Simulation summary

Task: estimate the vdW-DF-cx result for Sr2TeI2 [P-3m1] (+2% biaxial strain in (0001), no Poisson relaxation).
Answer: lowest Γ-point phonon frequency excluding acoustic modes (imaginary reported as negative) 44.11 cm-1

Q: What does r2SCAN give for ZrNb3C3 [R3m] (remark: without LO-TO splitting)?
A: The ω_max(Γ) is 650 cm-1.

Q: What does r2SCAN give for Pt2CuAl2 [P3m1] (in the Ni2CuAl2 lattice)?
A: The density of states N(E) averaged over approximately EF ± 0.2 eV is 0.378 states/eV per atom, the Drude ħω_p (rms average over x, y and z) is 6.853 eV, the ωp (basal plane) is 7.652 eV, the c-axis Drude plasma frequency is 4.878 eV, the orientation-averaged ρλ product is 9.126 10⁻¹⁶ Ω m² and the ρ0λ within the basal plane is 7.616 10⁻¹⁶ Ω m².

Task: estimate the r2SCAN result for Zr8CuRuRh2 [I4/mmm].
Answer: density ρ 7.915 g/cc, nearest-neighbor distance averaged over all atoms 2.843 Å, lattice constant a 4.651 Å, lattice parameter c 21.34 Å, mean separation ⟨d⟩ between ruthenium and its 8 closest neighbors 2.841 Å and mean separation ⟨d⟩ between copper and its 8 closest neighbors 2.841 Å

Task: estimate the HISS result for Na7LiO4 [Imm2].
Answer: average volume per atom 15 Å3/atom

Task: estimate the PBEsol result for Ba2TlTaO6 [Fm-3m].
Answer: computed lowest direct band-gap energy E_dir 2.751 eV

Task: estimate the r2SCAN result for Cu4S3O [I-42m] (pressure: 2.5 GPa).
Answer: lowest Γ-point phonon frequency excluding acoustic modes (imaginary reported as negative) 96.07 cm-1

Task: estimate the optPBE-vdW result for Ti3NbRu4 [Pmmm].
Answer: formation energy -0.6 eV atom⁻¹

Q: What does r2SCAN give for Lu3C2 [P-3m1]?
A: The computed VBM–CBM gap is 0.0 eV.

Task: estimate the PET-OMat-S (machine-learned potential) result for MnRuAl [P4/nmm] (in the MnFeAl lattice) (remark: without LO-TO splitting).
Answer: ω_max(Γ) 429 cm-1

Q: What does GW (G0W0@HSE06) give for Ba2LaTaO6 [C2/m]?
A: The computed lowest direct band-gap energy E_dir is 5.627 eV.

Task: estimate the r2SCAN result for TiNbTa4 [F-43m] (remark: without LO-TO splitting).
Answer: ω_max(Γ) 262 cm-1

Q: What does r2SCAN give for V4Au [I4/m]?
A: The density ρ is 9.543 g/cc, the nearest-neighbor distance averaged over all atoms is 2.579 Å, the lattice constant a is 6.655 Å, the lattice parameter c is 3.149 Å and the mean distance between the vanadium site and the 14 closest atoms is 2.798 Å.

Q: What does LDA give for Ba4Li3AgAs4 [Imm2]?
A: The direction-averaged hole mass mh (harmonic mean) is 0.238 m_e.

Task: estimate the PBE0 result for LiSbF6 [Fm-3m].
Answer: computed VBM–CBM gap 8.2 eV

Q: What does r²SCANh give for Sr2SiF8 [C2/m] (+3% uniaxial strain along [001])?
A: The average volume per atom is 14 Å3/atom.

Task: estimate the r2SCAN result for Cs2KMoI6 [Fm-3m].
Answer: largest local magnetic moment (spin contribution) 2.534 μB

Task: estimate the MACE-MPA-0 (machine-learned potential) result for Sc2Hf2O7 [C2/m] (remark: without LO-TO splitting).
Answer: ω_max(Γ) 876 cm-1

Task: estimate the LDA result for Sc2Si [Cmcm].
Answer: density of states N(E) averaged over approximately EF ± 0.2 eV 0.711 states/eV per atom

Q: What does HSE12+SOC give for HfPtNiZn [F-43m] (+1% equibiaxial strain in (111))?
A: The density of states N(E) averaged over approximately EF ± 0.2 eV is 0.415 states/eV per atom, the Fermi velocity averaged over the Fermi surface is 6.655 10⁵ m/s, the strain energy per atom is 2.596 meV atom⁻¹ and the mean in-plane stress σ∥ (positive = tensile) is 2.725 GPa.

Task: estimate the HSE06 result for LaTiO [P4/nmm].
Answer: density of states N(E) averaged over approximately EF ± 0.2 eV 0.431 states/eV per atom, spin polarization near the Fermi level -8.03 %, Voigt–Reuss–Hill shear modulus 62.20 GPa, E_VRH 156.0 GPa, stiffness matrix element C11 173.3 GPa and stiffness matrix element C12 87.80 GPa

Task: estimate the PET-MAD-S 1.6 (machine-learned potential) result for V2TaWGe8 [P-1].
Answer: average volume per atom 15 Å3/atom

Task: estimate the r2SCAN result for FeCo4Mn [P3m1].
Answer: formation energy 0.1 eV atom⁻¹

Q: What does PET-OMAD-S (machine-learned potential) give for Y2AgAu [Fm-3m]?
A: The compression modulus is 80 GPa.

Q: What does r²SCAN+rVV10 give for Sc2GeSb2Te7 [P-3m1]?
A: The lowest Γ-point phonon frequency excluding acoustic modes (imaginary reported as negative) is 14.15 cm-1.

Task: estimate the r2SCAN result for PbCd2Te3 [Cc].
Answer: direction-averaged hole mass mh (harmonic mean) 0.659 m_e, Voigt–Reuss–Hill shear modulus 4.24 GPa, E_VRH 12.03 GPa, isotropic Poisson ratio (VRH) 0.420 and vL (polycrystal) 2.283 km/s

Task: estimate the PBEsol result for TiSi2C3 [P3m1].
Answer: stiffness matrix element C13 98.28 GPa, stiffness matrix element C33 405.4 GPa, stiffness matrix element C44 24.74 GPa and isotropic Poisson ratio (VRH) 0.339

Q: What does PBEsol give for B3 BeS (-1% [110] uniaxial strain)?
A: The average volume per atom is 14 Å3/atom.

Q: What does r2SCAN give for Al2BiSbTe4 [P2/m] (remark: without LO-TO splitting)?
A: The ω_max(Γ) is 226 cm-1.

Task: estimate the PBEsol result for CaZr2SeO8 [Cmmm].
Answer: compression modulus 182 GPa

Q: What does PET-MAD-S 1.6 (machine-learned potential) give for Au2ZnGeS4 [I-4]?
A: The highest phonon frequency at q = 0 for the cell used in the calculation is 348.0 cm-1.

Task: estimate the r2SCAN result for Ca2LaBiO6 [C2/m].
Answer: average volume per atom 15 Å3/atom